Simulation summary

Task: estimate the PBEsol result for SiO2 (No. 20) (biaxially strained by -1% in the (001) plane).
Answer: elastic strain energy 0.633 meV atom⁻¹ and average in-plane stress (tensile positive) -0.803 GPa

Q: What does r²SCAN give for AuAgAl (No. 160)?
A: The ΔH_f is -0.1 eV/atom.